RbBrF2 (R-3m, No. 166) (on the lattice of CsBrF2) was studied in vdW-DF-cx, where its bulk modulus equals 8 GPa.
CsHgAs3O6 (R3, No. 146) was studied in MACE-MPA-0 (machine-learned potential), where its bulk modulus equals 23 GPa.
La2SbS (Imma, No. 74) was studied in MACE-MPA-0 (machine-learned potential), where its bulk modulus equals 61 GPa.
Within HSE06, Mg3TaAu4 (P4/mmm, No. 123) is found to have a bulk modulus of 108 GPa.
ZnHfO3 (R-3) was studied in PET-OMat-S (machine-learned potential), where its bulk modulus equals 153 GPa.
Sr3Tl (P4/mmm) (on the lattice of Sr3Al) was studied in HSE12s, where its bulk modulus equals 20 GPa.
Within r2SCAN, MnCoB2 (Pmc2_1, No. 26) (at 6 GPa) is found to have a bulk modulus of 289 GPa.
Within PET-OMat-S (machine-learned potential), Ta4CuAgGa2 (Pm) is found to have a bulk modulus of 130 GPa.
Rh2Pt3 (R-3m) was studied in PET-OMat-S (machine-learned potential), where its bulk modulus equals 239 GPa.
HfTiZr4Si4 (P4/m, No. 83) was studied in PET-OMat-S (machine-learned potential), where its bulk modulus equals 135 GPa.
Within r2SCAN, TiRuCu (I4mm, No. 107) is found to have a bulk modulus of 189 GPa.
Within PBEsol, W3Ge4 (I4/mmm, No. 139) is found to have a bulk modulus of 209 GPa.
HfZrSnSe6 (P312, No. 149) was studied in r2SCAN+rVV10, where its bulk modulus equals 32 GPa.
ScBiSe3 (P2_1/m, No. 11) was studied in PBEsol, where its bulk modulus equals 28 GPa.
Within PET-OMat-S (machine-learned potential), AlNb4Mo5 (P4/mmm, No. 123) is found to have a bulk modulus of 200 GPa.
La2Pd4Pt2Si (C2/m) was studied in PET-OMat-S (machine-learned potential), where its bulk modulus equals 123 GPa.
Within PET-OMAD-S (machine-learned potential), InB3N4 (R3m) is found to have a bulk modulus of 255 GPa.
CoPdCu (Imm2) was studied in EAM (force field), where its bulk modulus equals 148 GPa.
Within r2SCAN, strontium indium sulfide (I422, No. 97) is found to have a bulk modulus of 35 GPa.
BaCuSO (Pmmm, No. 47) was studied in MACE-MPA-0 (machine-learned potential), where its bulk modulus equals 67 GPa.
Within MACE-MPA-0 (machine-learned potential), Y3MnAl3Sn2 (P-62m, No. 189) is found to have a bulk modulus of 75 GPa.
Mg2Hg2SSe3 (P3m1, No. 156) (on the lattice of Mg2Cd2SSe3) was studied in r2SCAN, where its bulk modulus equals 55 GPa.
FeCo7 (Pmmm) was studied in MEAM (force field), where its bulk modulus equals 198 GPa.
TaRuFeIn (F-43m, No. 216) (on the lattice of TaRuFeAl) was studied in MACE-MPA-0 (machine-learned potential), where its bulk modulus equals 357 GPa.
Within MACE-MPA-0 (machine-learned potential), CoNi4Fe3 (I4/mmm, No. 139) is found to have a bulk modulus of 196 GPa.
Within SevenNet-l3i5 (machine-learned potential), scandium(III) selenide (R-3, No. 148) is found to have a bulk modulus of 47 GPa.
rutile (titania) was studied in MACE-MPA-0 (machine-learned potential), where its bulk modulus equals 199 GPa. Experimentally, it has a bulk modulus of 213.6 GPa (rutile, single crystal, 298 K, isothermal, ultrasonic).
Within PBEsol, K2NbVS4 (P-6m2, No. 187) is found to have a bulk modulus of 77 GPa.
WPt7 (Fm-3m, No. 225) was studied in MACE-MPA-0 (machine-learned potential), where its bulk modulus equals 275 GPa.
Ag6CdGa (P4/mmm) was studied in HSE06, where its bulk modulus equals 84 GPa.
Within PBEsol, CoAs2O6 (P-31m) is found to have a bulk modulus of 170 GPa.
ScTlS2 (R-3m) was studied in PBEsol, where its bulk modulus equals 57 GPa.